Computed values

| Formula | Space group | System | Functional | Remark | Result |
|---|---|---|---|---|---|
| rhombohedral EuHfP2 | R-3m | at 1.5 GPa | DFT (PBEsol) | doubtful | density of electronic states g(E) within roughly 0.2 eV on either side of the Fermi level 0.733 states/eV per atom; degree of spin polarisation around EF 73.23 % |
| orthorhombic CuInPI | I212121 | +4.5% shear strain between [010] and [001] | DFT-LDA | - | calculated smallest valence-to-conduction band gap at the same k-point 0.173 eV |
| orthorhombic BaTeF6 | Fdd2 | -1% uniaxial strain along [010] | PET-OMat-S (machine-learned potential) | - | E(ε) − E(0) 0.260 meV/atom; stress along the uniaxial loading direction (positive for tension) -0.501 GPa |
| monoclinic Pt2Ru2GeSi3 | Pm | - | WC | - | calculated VBM–CBM gap 0.00 eV |